DFT results

At the DFT (r2SCAN) level, La1 Ni4 Sn2 Y1 [P-6m2] shows an electrons per atom (filled shells, La 5d) of 2.2, a band centre from the Fermi level (filled shells, La 5d) of -2.32 eV, an electrons per atom (filled shells, La 4f) of 0.2, a band centre from the Fermi level (filled shells, La 4f) of -1.60 eV, an electrons per atom (filled shells, Y 4d) of 2.1 and a band centre from the Fermi level (filled shells, Y 4d) of -2.53 eV.
At the DFT (r2SCAN) level, La2 Pt4 Rh1 Sn3 [P-4m2] shows an electrons per atom (filled shells, La 5d) of 2.1, a band centre from the Fermi level (filled shells, La 5d) of -2.93 eV, an electrons per atom (filled shells, La 4f) of 0.2, a band centre from the Fermi level (filled shells, La 4f) of -2.07 eV, an electrons per atom (filled shells, Rh 4d) of 8.5 and a band centre from the Fermi level (filled shells, Rh 4d) of -1.82 eV.
At the r²SCAN+rVV10 level, C10H10Br2CdN2S2 [Fdd2] shows an electrons per atom (filled shells, C 2p) of 2.7, a band centre from the valence band top (filled shells, C 2p) of -5.40 eV, an electrons per atom (filled shells, S 3p) of 4.5, a band centre from the valence band top (filled shells, S 3p) of -1.78 eV, an electrons per atom (filled shells, Br 4p) of 5.7 and a band centre from the valence band top (filled shells, Br 4p) of -1.36 eV.
According to r²SCAN+rVV10, Au2 Rb1 Se2 Tl1 [Amm2] has an electrons per atom (filled shells, Rb 4p) of 6.0, a band centre from the valence band top (filled shells, Rb 4p) of -10.90 eV, an electrons per atom (filled shells, Tl 6s) of 1.9, a band centre from the valence band top (filled shells, Tl 6s) of -4.91 eV, an electrons per atom (filled shells, Tl 6p) of 1.1 and an electrons per atom (filled shells, Au 5d) of 9.6.
According to DFT (r2SCAN), Ca3 Pd2 Zn3 [Cmcm] has an electrons per atom (filled shells, Pd 4d) of 9.7, a band centre from the Fermi level (filled shells, Pd 4d) of -3.09 eV, an electrons per atom (filled shells, Zn 3d) of 10 and a band centre from the Fermi level (filled shells, Zn 3d) of -7.37 eV.
According to DFT (r2SCAN), beta-Li3PO4 [Pmn21] has an electrons per atom (filled shells, P 3p) of 1.1, a band centre from the valence band top (filled shells, P 3p) of -4.55 eV, an electrons per atom (filled shells, O 2p) of 5.2 and a band centre from the valence band top (filled shells, O 2p) of -2.19 eV.
According to DFT (r2SCAN), F11 Sr1 Te2 [Ibam] has an electrons per atom (filled shells, Te 5s) of 1.5, a band centre from the valence band top (filled shells, Te 5s) of -8.42 eV, an electrons per atom (filled shells, Te 5p) of 1.3, a band centre from the valence band top (filled shells, Te 5p) of -6.27 eV, an electrons per atom (filled shells, F 2p) of 5.6 and a band centre from the valence band top (filled shells, F 2p) of -4.05 eV.
According to DFT (r2SCAN), aluminum arsenate [P3_121] has an electrons per atom (filled shells, O 2p) of 5.1 and a band centre from the valence band top (filled shells, O 2p) of -2.04 eV.